First-principles data

With B2GP-PLYP-D3(BJ)//ωB97X-D3(BJ), we obtain for gaseous WClBr (name: bromochlorotungsten) (remark: the singlet is spin-contaminated, so the true gap may differ much; a ground state's spin is unsure) a relative electronic energy of the singlet (quintet = 0) of 0.48 eV.